Calculated properties

formula & system & method & remark & result \\
\hline
SiHCl3 adsorbed on the silicon-terminated (112) face of tetragonal MoSi2 already covered with 5.6 iodine atoms per square nanometer & 1.24 nm² cell & r2SCAN+rVV10//rev-vdW-DF2 & the same calculation in rev-vdW-DF2 missed its lab check on clean surfaces; the surface itself rearranges; the search may have missed a lower arrangement of the layer & adsorption energy (negative values indicate binding) -0.53 eV; adsorption energy penalty vs. the clean surface (positive = weaker binding) -0.12 eV \\
Al(CH3CH(CH2)CH3)3 adsorbed on Al/Ni-terminated NiAl(110) precovered with 3.0 (EtCp) per nm² & 1.64 nm² cell & optB88-vdW//rev-vdW-DF2 & the same calculation in rev-vdW-DF2 missed its lab check on clean surfaces & adsorption energy (negative values indicate binding) -1.18 eV \\
atomic N adsorbed on hydroxylated monoclinic ZrO2(-111), with 2.3 terminal OH, 2.3 bridging OH and 2.3 H2O per nm² & coverage 0.75 per nm² & ωB97M-V//r2SCAN+rVV10 & not checked against measurements; at best metastable, as a reacted form is lower in r2SCAN+rVV10; a bond of the surface opens & E_ads (negative for stable adsorption) -1.34 eV; adsorption energy referenced to half a gas-phase N2 molecule 3.67 eV \\
RuF5 adsorbed on Ru/Si-terminated CsCl-type RuSi(110) precovered with 7.2 CH3 per nm² & 0.97 nm² cell & rev-vdW-DF2 & this method missed its lab check on clean surfaces; the surface itself rearranges; the layer rearranges into a higher form than its reference, and a lower one may exist & adsorption energy (negative values indicate binding) -2.85 eV \\
SiCl4 on CoSi2(111) with Si termination and an Co precoverage of 5.4 per nm² & 1.12 nm² cell & r2SCAN+rVV10//rev-vdW-DF2 & the same calculation in rev-vdW-DF2 missed its lab check on clean surfaces; may include the slab's own magnetism & adsorption energy (negative values indicate binding) -0.97 eV \\
O-precovered Ru(0001) (5.9 O per nm²) with adsorbed CH3OH & 1.02 nm² cell & r2SCAN+rVV10//rev-vdW-DF2 & the same calculation in rev-vdW-DF2 missed its lab check on clean surfaces & adsorption energy (negative values indicate binding) -1.21 eV; adsorption energy penalty vs. the clean surface (positive = weaker binding) -0.29 eV \\
I adatom on C-precovered, Al-terminated Al3Ti(110) (10.7 C/nm²) & 1.4 nm² cell & r2SCAN+rVV10//rev-vdW-DF2 & the same calculation in rev-vdW-DF2 missed its lab check on clean surfaces; the surface itself rearranges; the layer rearranges into a lower form than its reference; the layer has a lower arrangement that the search missed; may include a further rebuilding of the surface & adsorption energy (negative values indicate binding) -3.88 eV \\
HCHO(ads) on CH2CHCH2-precovered Mo(110) with a CH2CHCH2 areal density of 2.7 × 10^14 cm⁻² & 1.12 nm² cell & RPBE//rev-vdW-DF2 & the same calculation in rev-vdW-DF2 missed its lab check on clean surfaces & adsorption energy (negative values indicate binding) -1.28 eV; adsorption energy penalty vs. the clean surface (positive = weaker binding) 0.28 eV \\
hexafluoroacetylacetone (enol) adsorbed on fluorinated anatase TiO2(101), with 5.2 terminal F and 5.2 bridging F per nm² & coverage 0.86 per nm², intact & r2SCAN+rVV10 & not checked against measurements & E_ads (negative for stable adsorption) -0.57 eV \\
NH3(ads) on NH-precovered Rh(211) with a NH areal density of 9.4 × 10^14 cm⁻² & 1.07 nm² cell & RPBE//rev-vdW-DF2 & the same calculation in rev-vdW-DF2 missed its lab check on clean surfaces & adsorption energy (negative values indicate binding) -0.20 eV \\
AlH(CH3)2 on Al/Rh-terminated RhAl(110) with 3.0 preadsorbed CH2CHCH2 per nm² & 1.01 nm² cell & r2SCAN+rVV10//rev-vdW-DF2 & the same calculation in rev-vdW-DF2 missed its lab check on clean surfaces & adsorption energy (negative values indicate binding) -2.76 eV \\
SiH2I2 adsorbed on a CoSi(100) surface terminated by cobalt and silicon and already carrying 1.9 cyclopentadienyl ligands per square nanometer & 1.56 nm² cell & r2SCAN+rVV10//rev-vdW-DF2 & the same calculation in rev-vdW-DF2 missed its lab check on clean surfaces; it may split as it lands; the slab's lower magnetic state isn't used & adsorption energy (negative values indicate binding) -2.72 eV \\
AlH(CH3)2 adsorbed on Al-terminated RuAl(100) precovered with 2.5 acac per nm² & 1.61 nm² cell, acac: acetylacetonate & RPBE//rev-vdW-DF2 & the same calculation in rev-vdW-DF2 missed its lab check on clean surfaces & adsorption energy (negative values indicate binding) -0.48 eV \\
Ni(CO)4 on Ni/Si-terminated NiSi(111) in the presence of preadsorbed iodine (4.3 × 10¹⁴ atoms/cm²) & 1.16 nm² cell & rev-vdW-DF2 & this method missed its lab check on clean surfaces & adsorption energy (negative values indicate binding) -0.36 eV \\
MeOH adsorbed on GaAs(100)-(2×2), ending in As dimers with one H each & coverage 0.78 per nm², intact & ωB97M-V//r2SCAN+rVV10 & not checked against measurements & E_ads (negative for stable adsorption) -0.44 eV \\
CO adsorbed on fluorinated bixbyite In2O3(111), with 10.1 F per nm² & coverage 0.56 per nm², intact & r2SCAN+rVV10 & not checked against measurements; one of several forms of this termination & E_ads (negative for stable adsorption) -0.59 eV \\
CO adsorbed on bare IrO2(110) & coverage 0.83 per nm², intact & rev-vdW-DF2 & the same calculation in r2SCAN+rVV10 missed its lab check; the thin slab distorts & E_ads (negative for stable adsorption) -2.41 eV \\
SiHCl3 adsorbed on Si-terminated IrSi(011) (axes b < a < c) precovered with 2.5 CH2CHCH2 per nm² & 1.57 nm² cell & r2SCAN+rVV10//rev-vdW-DF2 & the same calculation in rev-vdW-DF2 missed its lab check on clean surfaces & adsorption energy (negative values indicate binding) -0.42 eV; adsorption energy penalty vs. the clean surface (positive = weaker binding) 0.13 eV \\
CO-precovered (3.0 nm⁻²), Si-terminated Mo3Si(110) with adsorbed SiH3N(CH3)2 & 1.35 nm² cell & r2SCAN+rVV10//rev-vdW-DF2 & the same calculation in rev-vdW-DF2 missed its lab check on clean surfaces & adsorption energy (negative values indicate binding) -2.49 eV; adsorption energy penalty vs. the clean surface (positive = weaker binding) -0.03 eV \\
Hf(NMe2)4 adsorbed on Pt(111), with a quarter layer of O in fcc hollows (2×2) & coverage 0.94 per nm², intact & vdW-DF2 & not checked against measurements; partly dissociated, with a bond stretched by over 18%; at best metastable, as a reacted form is lower in r2SCAN+rVV10; a bond of the surface opens & E_ads (negative for stable adsorption) -2.12 eV \\
hexafluorobutadiene adsorbed on bare θ-TaN(0001), ending in Ta & coverage 1.12 per nm², intact & r2SCAN+rVV10 & this method missed its lab check; the surface is metastable, as it has a lower form; at best metastable, as a reacted form is lower in r2SCAN+rVV10 & E_ads (negative for stable adsorption) -0.31 eV \\
additional CH3 on Ir(211) already covered with 8.2 CH3/nm² & 1.09 nm² cell & rev-vdW-DF2 & this method missed its lab check on clean surfaces & adsorption energy (negative values indicate binding) -1.46 eV; adsorption energy penalty vs. the clean surface (positive = weaker binding) 1.25 eV \\
SiH2Cl2 adsorbed on H-terminated diamond(111) (one H per surface C) & coverage 1.14 per nm², intact & HSE06-D3//r2SCAN+rVV10 & not checked against measurements & E_ads (negative for stable adsorption) -0.35 eV \\
SiHCl3 adsorbed on the silicon-terminated (112) face of tetragonal WSi2 already covered with 12.9 oxygen atoms per square nanometer & 1.24 nm² cell & optB88-vdW//rev-vdW-DF2 & the same calculation in rev-vdW-DF2 missed its lab check on clean surfaces; the surface itself rearranges; may include a further rebuilding of the surface & adsorption energy (negative values indicate binding) -0.66 eV; adsorption energy penalty vs. the clean surface (positive = weaker binding) -0.16 eV \\